{"formula": "Y5ScSb6", "sg": "C2/m", "case": "tin dopant on an antimony site (site 2 of 2), on 1 of 18 sublattice sites", "xc": "PET-OMAD-S (machine-learned potential)", "substitution energy E_sub [eV]": 1.2}
{"formula": "CdHg2Se3(010)", "sg": "Cc", "case": "slab thickness = 13.0 Å", "xc": "HISS", "electron affinity [eV]": 4.7}
{"formula": "Co4PtNiAl2", "sg": "C2/m", "case": "neutral missing cobalt atom (next to 4 Al, 4 Co, 3 Ni and 1 Pt), 32-site supercell", "xc": "GGA-PBEsol", "mean outward relaxation of the nearest neighbours around the defect [Å]": -0.010, "largest atomic shift in the host crystal [Å]": 0.124}
{"formula": "CaAgF3(11-20)", "sg": "R3c", "case": "slab thickness = 8.9 Å", "xc": "r²SCAN", "theoretical direct gap Eg,dir [eV]": 2.885}
{"formula": "PtCu5", "sg": "P4/mmm", "xc": "r²SCAN", "volume [A^3/atom]": 12}
{"formula": "Y8SbB18", "sg": "R3m", "case": "middle one of the dopant pairs", "xc": "r2SCAN+SOC", "remark": "doubtful: it includes the strain energy of another functional's geometry", "defect pairing energy (negative when pairing is favourable) [eV]": 0.591}
{"formula": "Sn3Ge7C2", "sg": "Cm", "case": "antimony dopant on a tin site (site 1 of 3), on 1 of 9 sublattice sites", "xc": "r2SCAN+SOC", "near-Fermi-level density of states (DOS, window half-width ≈ 0.4 eV) [states/eV per atom]": 0.158}
{"formula": "CsCaMnCl6", "sg": "C2", "case": "oxygen dopant on a chlorine site (site 1 of 3), on 1 of 18 sublattice sites", "xc": "GW (G0W0 from r2SCAN)", "remark": "doubtful", "theoretical largest energy gap near the Fermi level [eV]": 2.881}
{"formula": "FrSnAs", "sg": "P63mc", "xc": "r²SCAN", "heat of formation [eV atom⁻¹]": -0.4}
{"formula": "ScOCl", "sg": "Pmmn", "case": "sheet, 1 layer", "xc": "DFT-LDA", "theoretical Eg [eV]": 4.1}
{"formula": "HfTiIr4Zn2", "sg": "P4/mmm", "case": "zirconium dopant on a titanium site, on 1 of 4 sublattice sites", "xc": "r²SCAN", "substitution energy E_sub [eV]": 0.3}
{"formula": "HfTiTa2Ge2", "sg": "I4mm", "case": "lead dopant on a tantalum site, on 1 of 10 sublattice sites", "xc": "SOGGA", "near-Fermi-level density of states (DOS, window half-width ≈ 0.4 eV) [states/eV per atom]": 0.526}